cubic Ba$_{2}$GaVO$_{6}$ [Fm$\bar{3}$m] was studied in r²SCAN, where its calculated direct gap E$_{g}$,dir equals 1.851 eV. pyrite-type PtN$_{2}$ (-1.5% biaxial strain in the (111) plane) was studied in GGA-PBEsol, where its calculated direct gap E$_{g}$,dir equals 1.786 eV. Within r2SCAN+SOC, La2Zr2O7 [Fd-3m] (+2.4% biaxial strain in the (111) plane, other dimensions held) is found to have a calculated direct gap E$_{g}$,dir of 4.516 eV. Within DD-r2SCANH, orthorhombic CuC$_{6}$F$_{5}$ [Cmcm] is found to have a calculated direct gap E$_{g}$,dir of 5.803 eV.